Calculated properties

MgZn₂Se₃ in P3m1, trigonal was studied in MACE-MPA-0 (machine-learned potential), where its cell volume per atom equals 24.9 Å³/atom.
Within DFT (r2SCAN), HfZrTi2O8 in C222 is found to have a ΔH_f of -3.50 eV atom⁻¹.